Simulation summary

Q: What does rev-vdW-DF2 give for CCCHCHCCO* dissociation into CCHCHCC* and CO* on Mo(111) (remark: not checked against measurements)?
A: The reaction energy (each species adsorbed separately) is 0.52 eV.

Q: What does rev-vdW-DF2//r2SCAN+rVV10 give for the etch step *RuBr + *Br → RuBr2(g) (the Ru is an adatom, and takes Br from the terrace) on (0001) surface of ruthenium carrying 4.0 Br per nm² on the terrace (1.01 nm^2 surface supercell) (remark: not checked against measurements; the open-shell product is less sure)?
A: The reaction energy (to the separated products) is 5.41 eV, the desorption energy of the gaseous product is 5.31 eV and the desorption energy of the gaseous product (from its lowest adsorbed form found) is 5.44 eV.